transition-state theory on r²SCAN+rVV10 run on bare W(110), reaction HfCp(NMe2)3 → C11H22HfN3* + H* (by C-H scission; HfCp(NMe2)3 = (cyclopentadienyl)tris(dimethylamido)hafnium) at a full inhibitor layer of CF3COOH (bound by CF3COOH → C2OF3* + O* + ½ H2; 3.4 per nm²), 1.48 nm² cell, gas at 10 Pa (remark: not checked against measurements; with estimated vibrations) finished: log10 of the reactive uptake coefficient at 250 °C = 0.0
transition-state theory on rev-vdW-DF2//r²SCAN+rVV10 run on TiN (100), bare, reaction Mo(C6H6)2 → C12H11Mo* + H* (by C-H scission, on the surface's metal atoms) at a full inhibitor layer of butanethiol (bound by BuSH → C4H9S* + ½ H2; 5.6 per nm²), less one molecule per cell,, 1.78 nm² slab cell, gas phase at 10 Pa (remark: not checked against measurements; a structure isn't fully relaxed; no saddle was found; the inhibitors move aside, over an unknown barrier; the products lie above the transition state; the reference layer relaxed to a lower form; with estimated vibrations) finished: log10 of the reactive uptake coefficient at 250 °C = -35.2
transition-state theory on HSE06-D3(BJ)//r²SCAN+rVV10 run on bare amorphous Al₂O₃ surface, reaction MoCl5 → MoCl4* + Cl*, 1.11 nm² slab cell, gas phase at 10 Pa (remark: r2SCAN+rVV10 missed its lab check on sticking probabilities; an upper limit; no saddle was found; one patch of a glass that a learned potential made) finished: log10 of the reactive uptake coefficient at 250 °C = 0.0
transition-state theory with Eckart tunneling on ωB97M-V//ωB97X-D3(BJ) run on the gas-phase protolysis Ru(C2H5)Cp(CO)2 + N2H4 → Ru(NH2NH)(C2H5)(CO)2 + CpH (remark: this method missed its lab check on rates; part of the path wasn't followed, so the barrier may be higher) finished: log10 P_rxn (per collision, T = 100 °C, high-pressure limit) = -21.9, log10 P_rxn (per collision, T = 200 °C, high-pressure limit) = -18.6, log10 P_rxn (per collision, T = 300 °C, high-pressure limit) = -16.4, log10 P_rxn (per collision, T = 400 °C, high-pressure limit) = -14.8
transition-state theory on rev-vdW-DF2//r²SCAN+rVV10 run on clean (110) surface of molybdenum, reaction MoO2Cl2 → MoO2Cl* + Cl* at a full inhibitor layer of hexanethiol (bound by HexSH → C6H13* + S* + ½ H2; 2.6 per nm²), less one molecule per cell,, 1.54 nm² slab cell, gas phase at 10 Pa (remark: not checked against measurements; an upper limit; with estimated vibrations) finished: log10 of the reactive uptake coefficient at 400 °C = 0.0
transition-state theory with Eckart tunneling on ωB97M-V//ωB97X-D3(BJ) run on gas-phase abstraction Ir(MeCp)(chd) + NH2 → Ir(cyclo[CH2CHCHCHCHCH])(MeCp) + NH3, chd: 1,3-cyclohexadiene (remark: not checked against measurements) finished: log10 P_rxn (per collision, T = 100 °C, high-pressure limit) = -6.5, log10 P_rxn (per collision, T = 200 °C, high-pressure limit) = -6.1, log10 P_rxn (per collision, T = 300 °C, high-pressure limit) = -5.9, log10 P_rxn (per collision, T = 400 °C, high-pressure limit) = -5.7
transition-state theory with Eckart tunneling on ωB97M-V//ωB97X-D3(BJ) run on gas-phase ligand exchange MoH2Cp2 + BCl3 → MoHCp2Cl + BHCl2 (remark: not checked against measurements) finished: log10 P_rxn (per collision, T = 100 °C, high-pressure limit) = -11.0, log10 P_rxn (per collision, T = 200 °C, high-pressure limit) = -10.0, log10 P_rxn (per collision, T = 300 °C, high-pressure limit) = -9.3, log10 P_rxn (per collision, T = 400 °C, high-pressure limit) = -8.8
transition-state theory on rev-vdW-DF2//r²SCAN+rVV10 run on amorphous SiO₂ with 4.1 OH per 100 Å² of surface, reaction Ru(PhEt)(Et-chd) → Ru(PhEt)* + Et-chd (Ru(PhEt)(Et-chd) = (1-ethyl-1,4-cyclohexadiene)(ethylbenzene)ruthenium) at a full inhibitor layer of (dimethylamino)trimethylsilane (bound by SiMe3(NMe2) + H* → SiC3H9* + C2H7N; 2.8 per nm²), 1.45 nm² slab cell, gas phase at 10 Pa (remark: not checked against measurements; a higher saddle may lie on the way; from a constrained structure, not a true saddle; one patch of a glass that a learned potential made; the constraint may raise the top; the slab has a lower form; the top is only rough; with estimated vibrations) finished: log10 of the reactive uptake coefficient at 250 °C = -42.4
transition-state theory with Eckart tunneling on ωB97M-V//ωB97X-D3(BJ) run on the gas-phase ligand exchange TiF4 + BCl3 → TiClF3 + BCl2F (remark: not checked against measurements; part of the path wasn't followed, so the barrier may be higher) finished: log10 P_rxn (per collision, T = 100 °C, high-pressure limit) = -6.5, log10 P_rxn (per collision, T = 200 °C, high-pressure limit) = -6.0, log10 P_rxn (per collision, T = 300 °C, high-pressure limit) = -5.7, log10 P_rxn (per collision, T = 400 °C, high-pressure limit) = -5.4
transition-state theory with Eckart tunneling on ωB97M-V//ωB97X-D3(BJ) run on gas-phase ligand exchange between RhCl₃ and BH₃ to form RhHCl₂ and BH₂Cl (remark: not checked against measurements; in ωB97M-V at 300 °C it's limited by collisions, so only an upper bound; a ground state's spin is unsure; part of the path wasn't followed, so the barrier may be higher; needs a change of spin, so may be far slower; overstated, as the saddle lies below the reactants) finished: log10 per-collision reaction probability (singlet PES, HPL, 100 °C) = 0.0, log10 per-collision reaction probability (singlet PES, HPL, 200 °C) = 0.0, log10 per-collision reaction probability (singlet PES, HPL, 300 °C) = 0.0, log10 per-collision reaction probability (singlet PES, HPL, 400 °C) = 0.0
transition-state theory on r²SCAN+rVV10 run on a-WO₃ with 4.1 OH/nm² (W native oxide model), reaction O-H* + Ru(EtCp)2 → O-Ru(EtCp)* + EtCpH (Ru(EtCp)2 = bis(ethylcyclopentadienyl)ruthenium) at a full inhibitor layer of butylphosphonic acid (bound by BuPO3H2 + OH* → PC4H10O3* + H2O; 1.4 per nm²), 1.46 nm² slab cell, gas phase at 10 Pa (remark: not checked against measurements; an upper limit; from a constrained structure, not a true saddle; one patch of a glass that a learned potential made; with estimated vibrations) finished: log10 of the reactive uptake coefficient at 250 °C = -9.0
transition-state theory with Eckart tunneling on ωB97M-V//ωB97X-D3(BJ) run on oxidative addition reaction Rh(CH₂CHCH₂)(CO) + Si₂H₆ → Rh(CH₂CHCH₂)(SiH₃)₂(CO) in the gas phase (remark: this method missed its lab check on rates; in ωB97M-V at 300 °C it's limited by collisions, so only an upper bound; overstated, as the saddle lies below the reactants; may be far slower at low pressure) finished: log10 P_rxn (per collision, T = 100 °C, high-pressure limit) = 0.0, log10 P_rxn (per collision, T = 200 °C, high-pressure limit) = 0.0, log10 P_rxn (per collision, T = 300 °C, high-pressure limit) = 0.0, log10 P_rxn (per collision, T = 400 °C, high-pressure limit) = 0.0
transition-state theory on rev-vdW-DF2//r²SCAN+rVV10 run on clean (0001) surface of ruthenium, reaction OctSH → C8H17S* + H* (by S-H scission; OctSH = 1-octanethiol), 1.57 nm² slab cell, gas phase at 10 Pa (remark: this method missed its lab check on sticking probabilities; an upper limit; no saddle was found) finished: log10 of the reactive uptake coefficient at 250 °C = 0.0
transition-state theory with Eckart tunneling on ωB97M-V//ωB97X-D3(BJ) run on gas-phase protolysis Ni(CH2CHCH2)Cp + HI → NiCpI + CH3CHCH2 (remark: this method missed its lab check on rates; needs a change of spin, so may be far slower) finished: log_10 P_rxn per collision (triplet PES, T = 100 °C, high-pressure limit) = -10.8, log_10 P_rxn per collision (triplet PES, T = 200 °C, high-pressure limit) = -9.0, log_10 P_rxn per collision (triplet PES, T = 300 °C, high-pressure limit) = -7.7, log_10 P_rxn per collision (triplet PES, T = 400 °C, high-pressure limit) = -6.8
transition-state theory with Eckart tunneling on ωB97M-V//ωB97X-D3(BJ) run on Rh(CH₂CHCH₂)₃ + HCOOH → Rh(CH₂CHCH₂)₂(HCOO) + CH₃CHCH₂ (gas-phase protonolysis) (remark: this method missed its lab check on rates; part of the path wasn't followed, so the barrier may be higher) finished: log10 P_rxn (per collision, T = 100 °C, high-pressure limit) = -12.6, log10 P_rxn (per collision, T = 200 °C, high-pressure limit) = -11.3, log10 P_rxn (per collision, T = 300 °C, high-pressure limit) = -10.3, log10 P_rxn (per collision, T = 400 °C, high-pressure limit) = -9.6
transition-state theory with Eckart tunneling on ωB97M-V//ωB97X-D3(BJ) run on gas-phase reaction Si(CH3)2(N(CH3)2)2 + Si(OH)(CH3)(OSiH3)2 → Si(CH3)(OSiH3)2(OSi(CH3)2(N(CH3)2)) + HN(CH3)2, second reactant: a molecular model of a silanol beside a methyl; surface modeled: a low-k organosilicate (remark: not checked against measurements; part of the path wasn't followed, so the barrier may be higher) finished: log10 P_rxn (per collision, T = 100 °C, high-pressure limit) = -12.5, log10 P_rxn (per collision, T = 200 °C, high-pressure limit) = -11.7, log10 P_rxn (per collision, T = 300 °C, high-pressure limit) = -11.1, log10 P_rxn (per collision, T = 400 °C, high-pressure limit) = -10.7
transition-state theory with Eckart tunneling on ωB97M-V//ωB97X-D3(BJ) run on SiHCl₃ + NH₂ → SiCl₃ + NH₃ (abstraction, gas phase) finished: log10 P_rxn (per collision, T = 100 °C, high-pressure limit) = -5.5, log10 P_rxn (per collision, T = 200 °C, high-pressure limit) = -5.1, log10 P_rxn (per collision, T = 300 °C, high-pressure limit) = -4.8, log10 P_rxn (per collision, T = 400 °C, high-pressure limit) = -4.6
transition-state theory with Eckart tunneling on ωB97M-V//ωB97X-D3(BJ) run on SnCl₄ + SiH₂Cl₂ → Sn(SiHCl₂)Cl₃ + HCl (silylation, gas phase) (remark: not checked against measurements) finished: log10 P_rxn (per collision, T = 100 °C, high-pressure limit) = -34.8, log10 P_rxn (per collision, T = 200 °C, high-pressure limit) = -28.5, log10 P_rxn (per collision, T = 300 °C, high-pressure limit) = -24.4, log10 P_rxn (per collision, T = 400 °C, high-pressure limit) = -21.4
transition-state theory with Eckart tunneling on ωB97M-V//ωB97X-D3(BJ) run on oxidative addition reaction Ni(CO)₃ + CH₃OH → NiH(CH₃O)(CO)₃ in the gas phase (remark: this method missed its lab check on rates; a far lower saddle may exist; may be far slower at low pressure) finished: log10 P_rxn (per collision, T = 100 °C, high-pressure limit) = -28.5, log10 P_rxn (per collision, T = 200 °C, high-pressure limit) = -23.4, log10 P_rxn (per collision, T = 300 °C, high-pressure limit) = -20.1, log10 P_rxn (per collision, T = 400 °C, high-pressure limit) = -17.7
transition-state theory on rev-vdW-DF2//r²SCAN+rVV10 run on hydroxylated m-ZrO₂(-111) with 4.5 bridging OH/nm², reaction O-H* + MoCl5 → O-MoCl4* + HCl at a full inhibitor layer of acetylacetone (enol) (bound by Hacac + OH* → C5H7O2* + H2O; 3.0 per nm²), 1.33 nm² slab cell, gas phase at 10 Pa (remark: not checked against measurements; an unconfirmed saddle; with estimated vibrations) finished: log10 of the reactive uptake coefficient at 400 °C = -16.4
transition-state theory with Eckart tunneling on ωB97M-V//ωB97X-D3(BJ) run on gas-phase ligand exchange between AlH(CH₃)₂ and BCl₃ to form AlH(CH₃)Cl and BCl₂CH₃ (remark: not checked against measurements; overstated, as the saddle lies below the reactants) finished: log10 P_rxn (per collision, T = 100 °C, high-pressure limit) = -6.5, log10 P_rxn (per collision, T = 200 °C, high-pressure limit) = -6.2, log10 P_rxn (per collision, T = 300 °C, high-pressure limit) = -6.0, log10 P_rxn (per collision, T = 400 °C, high-pressure limit) = -5.9
transition-state theory with Eckart tunneling on ωB97M-V//ωB97X-D3(BJ) run on gas-phase ligand exchange Pt(MeCp)(CH3)3 + AlH(CH3)2 → PtH(MeCp)(CH3)2 + Al(CH3)3 (remark: not checked against measurements) finished: log10 P_rxn (per collision, T = 100 °C, high-pressure limit) = -12.4, log10 P_rxn (per collision, T = 200 °C, high-pressure limit) = -11.2, log10 P_rxn (per collision, T = 300 °C, high-pressure limit) = -10.5, log10 P_rxn (per collision, T = 400 °C, high-pressure limit) = -9.9